Simulation summary

With r2SCAN meta-GGA, we obtain for Cr3Co (Immm) a magnetic moment per atom of 0.6 μ_B/atom.
Calculations on a (100)-oriented NiFe₂W surface (No. 119) (7.2 Å slab) with SOGGA yield a magnetic moment per atom of 1.0 μ_B/atom.
Calculations on Pt₂FeTa (No. 139) with r2SCAN meta-GGA yield a magnetic moment per atom of 0.6 μ_B/atom.
With DFT (PBEsol), we obtain for a (10-10) film of WRu5 (about 8 Å thick ({11-20} on the underlying hexagonal axes), with Co for the outermost Ru) a magnetic moment per atom of 0.6 μ_B/atom.
With DFT (PBEsol), we obtain for the (110) surface of Sc5Co4Ga (P4/mmm) (6.6 Å film) a magnetic moment per atom of 0.0 μ_B/atom.
With r2SCAN meta-GGA, we obtain for IrNi5 (Cm) a magnetic moment per atom of 0.7 μ_B/atom.
With r2SCAN meta-GGA, we obtain for a (11-20)-oriented Al₆NiCo surface (No. 160) (4.1 Å slab) a magnetic moment per atom of 0.4 μ_B/atom.
With HSE06 hybrid DFT, we obtain for In₆MnZr₃ (No. 6) a magnetic moment per atom of 0.4 μ_B/atom.